Task: estimate the HSE06 result for monoclinic InSbS(100) surface (space group C2/m) (terminated by S over Sb, from the bulk band edges).
Answer: ionization energy 5.2 eV